First-principles data

PET-OMat-S (machine-learned potential) gives monoclinic CsVCl6 (space group C2/m) a bulk modulus B_0 of 6 GPa.